Calculated properties

β-Si3N4(0001) slab with coverages of 6.0 nm⁻² for Si-H and 6.0 nm⁻² for NH, reaction Si-H* + HfCp(NMe2)3 → Si-NMe2* + HfH(C5H5)(NMe2)2 (HfCp(NMe2)3 = (cyclopentadienyl)tris(dimethylamido)hafnium), A = 1.50 nm² per cell by r2SCAN+rVV10 → d_TS(Si–N) of the bond formed in the reaction 1.93 angstrom, d_TS(Hf–H) of the bond formed in the reaction 2.12 angstrom, d_TS(Si–H) of the bond cleaved in the reaction 2.11 angstrom, lower bound on the imaginary frequency along the reaction coordinate at the transition state 238 1/cm
distorted cubic TaN(100), bare, reaction SiMe3(NMe2) → SiMe3* + NMe2* (SiMe3(NMe2) = (dimethylamino)trimethylsilane), A = 1.54 nm² per cell by r2SCAN+rVV10 (remark: the ideal slab's distortion is peculiar to this cell; the saddle may be that of another motion) → d_TS(Si–N) of the bond cleaved in the reaction 1.94 angstrom, lower bound on the imaginary frequency along the reaction coordinate at the transition state 70 1/cm